Simulation summary

When a Si dangling bond (backed by two Si and one O) with added H near the interface of SiO2 on Si(001) (model 3) (0.8 Å into the Si from interface 2) is calculated with HSE (remark: one site in one model; shallow levels aren't counted; a lower structure may be missing), the stable charge state throughout the Si band gap is 0.00 e.
We ran r²SCAN on V_O near the HfO$_{2}$/Si(001) interface (6.6 Å into the amorphous HfO2 from interface 2, the lower (001) face of Si against HfO2, at a site bonded to 3 Hf) (remark: one site in one model; shallow levels aren't counted; a lower structure may be missing) and found that its stable charge state throughout the Si band gap is 2 e.
When interstitial H in the Si$_{2}$N$_{2}$O/Si(001) interface region (4.3 Å into the amorphous Si2N2O from interface 2, bonded to 1 N at charge +1, bonded to 2 Si at charge -1) is calculated with HSE (remark: one site in one model; shallow levels aren't counted), the stable charge state throughout the Si band gap is 1 e.
We ran r²SCAN on a Si dangling bond (backed by two Si and one O) with As in place of the Si near the interface of HfO2/SiO2 on Si(001) (0.6 Å into the Si from interface 1, the upper (001) face of Si against SiO2) (remark: one site in one model; shallow levels aren't counted) and found that its stable charge state throughout the Si band gap is 0.00 e.
We ran r²SCAN on interstitial H near the interface of Si4O5N2 on Si(001) (1.9 Å into the amorphous Si4O5N2 from interface 2, bonded to 1 N at charge +1, bonded to 1 Si at charge -1) (remark: one site in one model; shallow levels aren't counted) and found that its stable charge state throughout the Si band gap is 1 e.
When an N dangling bond (back-bonded to two Si atoms) with added H near the Si$_{3}$N$_{4}$/Si(001) interface (3.1 Å into the amorphous Si3N4 from interface 1) is calculated with HSE (remark: one site in one model; shallow levels aren't counted; a lower structure may be missing), the stable charge state throughout the Si band gap is 0.00 e.
We ran HISS on a Si dangling-bond site (backing atoms Si, Si, O) with incorporated hydrogen in the vicinity of the interface of Al$_{2}$O$_{3}$ with (001)-oriented Si (0.6 Å into the Si from interface 2, the lower (001) face of Si against Al2O3) (remark: one site in one model; shallow levels aren't counted; a lower structure may be missing) and found that its stable charge state throughout the Si band gap is 0.00 e.